In4ZnCa5 (P4/mmm), (1 1 0) face, 8.0 Å thin film | PBEsol (remark: doubtful: the cells may differ in a second way, such as a distortion that only some of them made, so their differences needn't come from the stated change) | surface energy: 0.75 J/m²
Zn3SSeTe (Imm2), V_Se^0 defect, pure-element reservoirs, 30-atom supercell | PBEsol | formation energy: 3.52 eV
Li4CaAsP (P2/m) | HSE06 | calculated band gap: 1.63 eV
CuLaO3 (Ama2), Zr_La defect, sublattice concentration 1/8 | PBEsol | substitution energy: -0.54 eV
Hf2Si (I4/mcm), Nb_Hf defect, dopant: Nb, 6.25% | HSE06 | density of states within about 0.4 eV of the Fermi level: 0.297 states/eV per atom
Bi2AuPt (R-3m) | PBEsol | volume: 23.9 Å³ per atom
YCa6Se8 (Fm-3m), H_i^0 defect, pure-element reservoirs, 30-atom supercell | PBEsol | formation energy: -0.41 eV
VNb5 (C2/m), (1 1 0) face, 6.1 Å thin film | PBEsol | work function: 3.64 eV
Ti5Zr2HfN8 (R3m), C_N defect (site 3 of 8), dopant: C, 12.5% | r2SCAN | lattice constant a: 3.099 Å | lattice constant c: 60.60 Å | mean distance from the doped site to its 6 nearest neighbours: 2.148 Å | change in volume per atom: 0.879 %
IrFe5 (P4/mmm) | r2SCAN+rVV10 | net magnetic moment: 2.45 μB per atom
Ga2Hf5Sb (Fmmm) | r2SCAN+SOC | density of states within about 0.4 eV of the Fermi level: 0.925 states/eV per atom
Mo2TaB2 (P4/mbm), (1 0 0) face, 9.1 Å thin film | PET-OMat-S (machine-learned potential) | surface energy: 2.78 J/m²
Zr4InC2Se (P-6m2) | LDA | density of states within about 0.4 eV of the Fermi level: 0.267 states/eV per atom
AlPt4La2Ge3 (P-4m2), V_Pt^0 defect (site 3 of 3), pure-element reservoirs, 30-atom supercell | r2SCAN+SOC (remark: doubtful: it includes the strain energy of another functional's geometry) | formation energy: 2.90 eV
Cd3S2Te (P3m1), (11-20) face, 10.7 Å thin film | vdW-DF-cx (remark: doubtful: it includes the strain energy of another functional's geometry) | surface energy: 0.40 J/m²
In5AlAs6 (Pm), neutral Al-on-In antisite (site 4 of 5), 24-atom cell | r2SCAN | calculated widest gap near the Fermi level: 0.492 eV | calculated gap between filled and empty levels: 0.492 eV
Ga3InRh4Ca2 (C222), Ba_Ca defect, sublattice concentration 1/6 | PBEsol | density of states within about 0.4 eV of the Fermi level: 0.421 states/eV per atom
TaBSe (R-3m), two-dimensional crystal, 1-layer-thick film | rVV10 | formation energy: -0.66 eV per atom
AlZn4Ti5 (P4/mmm), (1 1 0) face, 4.0 Å thin film | PBEsol | surface energy: 1.81 J/m²
WTa5CN5 (Pm), V_Ta^0 defect (site 5 of 5), pure-element reservoirs, 24-atom supercell | PBEsol | formation energy: 4.08 eV
In3Se2 (R-3m) | r2SCAN | density of states within about 0.4 eV of the Fermi level: 0.255 states/eV per atom
CoRh (P4/mmm), (1 0 1) face, 10.5 Å thin film | HISS | net magnetic moment: 1.66 μB per atom
GaTaSc (P4/nmm) | PET-OMat-S (machine-learned potential) | formation energy: -0.38 eV per atom
MoBaO3 (R-3m), Ce_Ba defect, sublattice concentration 1/7 | PBEsol | density of states within about 0.4 eV of the Fermi level: 0.788 states/eV per atom
VMoMn4 (F-43m), neutral Mo vacancy, 24-atom cell | r2SCAN | mean outward shift of the defect site's first shell of neighbours: -0.053 Å | largest shift of a host atom: 0.098 Å
Zn2HfSc (Fm-3m) | PBEsol (remark: without LO-TO splitting) | highest zone-center phonon frequency: 229 cm⁻¹
Sn2TaS4Se2 (C2/m), Ta_Sn^0 defect, 27-atom supercell | rVV10 | density of states within about 0.4 eV of the Fermi level: 0.293 states/eV per atom
Ir3Ba2O9 (I23), F_O defect (site 1 of 2), sublattice concentration 1/18 | SevenNet-0 (machine-learned potential) | substitution energy: -1.13 eV
15R-ZnS (R3m), Sb_Zn defect (site 2 of 5), dopant: Sb, 5% | HSE06 | net spin moment of the cell: 1 μB | largest spin moment on one atom: 0.314 μB
Nb (P63/mmc), Ta_Nb defect (16-fold site), sublattice concentration 1/36 | r2SCAN+rVV10+SOC | density of states within about 0.4 eV of the Fermi level: 0.799 states/eV per atom
CdSiP2 (I-42d), Be substituting for Cd, 1 in 8 | HSE06 (remark: doubtful: it includes the strain energy of another functional's geometry) | substitution energy: 0.11 eV
Ag3Cu3Sc4 (Amm2) | r2SCAN+SOC | density of states within about 0.4 eV of the Fermi level: 0.604 states/eV per atom